Calculated properties

With optB88-vdW//rev-vdW-DF2, we obtain for CNC(CH3)NC* → CNC(CH2)NC* + H* on Rh(111) precovered with 9.9 O/nm² (1.01 nm² cell) (remark: not checked against measurements; the layer rearranges into a higher form than its reference, and a lower one may exist; the search may have missed a lower arrangement of the layer) a reaction energy with each species adsorbed separately of 1.11 eV.